Calculated properties

1. BAs (boron monoarsenide) in F-43m, shear plane (111), shear direction [11-2], constant isotropic confining pressure 4 GPa, all other stresses relaxed, stress and strain zeroed after pressurization: r2SCAN meta-GGA strain enthalpy (at 1.4% shear strain) 1.0 meV/atom, strain enthalpy (at 3.5% shear strain) 6.3 meV/atom, strain enthalpy (at 7% shear strain) 24.5 meV/atom, strain enthalpy (at 10.5% shear strain) 53.4 meV/atom, strain enthalpy (at 14% shear strain) 91.2 meV/atom, strain enthalpy (at 17.5% shear strain) 136.0 meV/atom
2. WC (tungsten monocarbide) in P-6m2, structure type WC, shear plane (0001), shear direction [1-100], constant 4 GPa confining pressure, otherwise relaxed, stress and strain zeroed after hydrostatic loading: r2SCAN meta-GGA strain enthalpy (at 15.7% shear strain) 228.7 meV/atom, strain enthalpy (at 17.5% shear strain) 270.6 meV/atom, strain enthalpy (at 21% shear strain) 346.7 meV/atom